* LuPS (Pnma): r2SCAN meta-GGA atomic volume 18 Å^3/atom
* Li₂FeO₃ (C2/c): r²SCAN+U calculated direct band gap 0.32 eV
* LuNi2Be3 (P6/mmm): r2SCAN meta-GGA magnetic moment per atom 0.0 μ_B/atom
* Ru₂VSb (I4/mmm), spin polarization neglected: r2SCAN meta-GGA E_form -0.2 eV atom⁻¹
* LiEu₂N (P3̄m1): r2SCAN meta-GGA maximum local magnetic moment 6.65 Bohr magnetons, spontaneous magnetization 0.00 T, unsigned degree of spin polarisation at EF 0.0 %, E(lowest non-FM order) − E(FM) -9 meV per magnetic atom
* Co2TiGa (Fm-3m): r2SCAN meta-GGA shear modulus 110.4 GPa, Young's modulus E 274 GPa
* IrPS (Pca2₁), gap: HSE06, wavelength: 589, thickness: 500: r²SCAN+rVV10 with independent particles and HSE06's gap, where absorption reaches 1 per μm (remark: by direct transitions alone, 0.81 eV above the indirect gap) photon energy at α = 1 × 10⁴ cm⁻¹ 3.34 eV
* Tl₂CaGeTe₄ (I4̄2m): r²SCAN+rVV10 E_form -0.6 eV atom⁻¹
* VSBr (P-3m1): r²SCAN+rVV10 (remark: the magnetic order is undecided) maximum local magnetic moment 1.75 Bohr magnetons, spontaneous magnetization 0.35 T, E(lowest non-FM order) − E(FM) 0.2 meV per magnetic atom
* LaYI₃ (C2/m): HSE06 hybrid DFT calculated E_gap 0.8 eV
* Sc₃Ni₄Si₄ (Immm): DFT (PBE) magnetic moment per atom 0.0 μ_B/atom
* Heusler Rh₂TiSn: r2SCAN meta-GGA density 9.85 g/cc, E_coh per atom 5.41 eV atom⁻¹, electronic DOS g(EF) 0.99 per eV per atom